Simulation summary

formula; space group; case; theory; remark; result
FeCoNi2; Cmmm; -; EAM (force field); -; "shear modulus (Hill average) 65.34 GPa; Young's modulus (Hill average) 173.1 GPa; Poisson's ratio (Hill average) 0.324; longitudinal speed of sound in a polycrystal 5.378 km/s; transverse speed of sound in a polycrystal 2.743 km/s; elastic Debye temperature 410.2 K"
ZrSi3C2Ge2; P3m1; -; DFT (PBE); doubtful: it includes the strain energy of another functional's geometry; energy of formation 0.2 eV/atom
In2YAlN4; Cm; -; PET-OMat-S (machine-learned potential); without LO-TO splitting; top optical phonon 621 cm-1
Yb2SnTiO6; P4/mmm; -; DFT (PBEsol); -; "density 8.557 g/cm³; mean distance to the nearest neighbour 2.069 Å; lattice constant a 3.899 Å; lattice constant c 7.772 Å; mean distance from the Yb site to its 12 nearest neighbours 2.755 Å"
In6PAs4Sb; Pm; -; PET-OMAD-S+D3(BJ) (machine-learned potential); -; volume 28 Å³/atom
MgCu2TiO4; C2/m; +2% equibiaxial strain in (100); DFT (PBE); -; "longest distance from O to its first shell of neighbours 2.166 Å; strain normal to the (100) plane -0.843 %"
In8TeSSe6; R3m; -3% equibiaxial strain in (0001); PET-OMat-S+D3(BJ) (machine-learned potential); -; "energy relative to the unstrained cell 13.15 meV/atom; mean in-plane stress, positive in tension -2.483 GPa"
PZT 50/50; I4mm; -; DFT (PBE); doubtful: it includes the strain energy of another functional's geometry; energy of formation -2.3 eV/atom